DFT results

* trigonal Be2MgP2 (#164): hybrid DFT (HSE06) calculated VBM–CBM gap 1.3 eV
* Cs7O2I3 (Cmmm): G0W0 with spin-orbit coupling calculated VBM–CBM gap 2.6 eV
* trigonal HfSeS (#156): r2SCAN+D4 calculated VBM–CBM gap 1.1 eV
* orthorhombic GaMg2AsN4 (#31): G0W0 with spin-orbit coupling calculated VBM–CBM gap 4.0 eV